LDA predicts that Cd2Pb2SSe3 in No. 156 has a hole mass (harmonic mean over directions) of 0.602 m_e.